| compound | system | method | remark | result |
|---|---|---|---|---|
| amorphous SiO2 sandwiched between TaN(001) electrodes with 4.0 additional O atoms/nm² | O atom (bonded to 1 Si at 1.60 Å and 1 Ta at 1.88 Å with an angle of 176°; 3.1 Å from the defect's centre; 1.8 Å into the amorphous SiO2 from the electrode's outer plane) at O on N's site (in the electrode's outer plane) in a stack | LAK ΔSCF on r2SCAN geometries | atoms' shifts narrowly missed their lab check; one small model of the interface; the shift's zero is unsure by a few tenths of an eV | O 1s core-level shift relative to the mean binding energy 3 to 5.5 Å from the metal in defect-free amorphous SiO2 -1.57 eV |
| amorphous In-Zn oxide (In:Zn = 5:1) | hydroxyl's O at an O vacancy holding two H (charge +2) | r2SCAN ΔSCF | a learned potential made the glass; without the cell's charged background, about 0.2 eV higher per unit of positive charge; some sites include a lasting rearrangement of the glass | average O 1s binding energy shift of 7 sites with respect to the O average in the defect-free film 1.55 eV; O 1s BE shift vs. the defect-free film's O mean (lowest of 7 sites) 1.23 eV; ΔBE(O 1s) relative to the O mean in the defect-free film (max of 7 sites) 1.85 eV |